[PBE0-D3(BJ)/SMD//B3LYP-D4] scission of the Si–O bond of Si(CF₃)(OH)₂-OSiH₃, a cluster model of a low-κ film or a silane monolayer, by HF together with H₃O⁺ in water, with 3 extra water molecules treated explicitly, 1 mol L⁻¹ preassembled etchant, via an associative pathway (remark: this method missed its lab check): Gibbs free energy barrier at 25 °C (largest rise from the reactants or any preceding minimum) = 44.0 kJ mol⁻¹, log10(k_Eyring/s⁻¹) per bond at 25 °C with 1 mol/L pre-associated etchant = 5.1
[rev-vdW-DF2] the reaction HCHO* → HCO* + H* on Rh(111) precovered with 2.5 Me-amd per nm², 1.57 nm² cell, Me-amd: N,N'-dimethylacetamidinate (remark: this method missed its lab check on clean surfaces' barriers; the clean surface's cell may differ in width): ΔETS relative to the clean surface (gas-phase reference for both) = -0.11 eV
[DFT-PBEsol] α-cristobalite SiO₂(101) with a single-silanol density of 4.9 nm⁻², band of the Si-O stretch of OH bonded to Si (mixed with the bend of OH bonded to Si; motion of the slab's own bonds; the 3rd highest in wavenumber of 3 such; one mode per cell) at the reacting site after the step O-HfBr3* + H → O-HfBr2* + HBr (earlier: HfBr4 binds at O-H and loses Br as HBr), cell covering 1.6 square nanometres (remark: the product may have lower forms): average interatomic distance in the bonds that stretch = 1.651 Å
[r2SCAN+rVV10//rev-vdW-DF2] the reaction HCOOH* → HCOO* + H* on Mo(110) precovered with 1.7 (CH3)3CN per nm², 1.75 nm² cell (remark: not checked against measurements): ΔE_rxn (species adsorbed separately) = -1.39 eV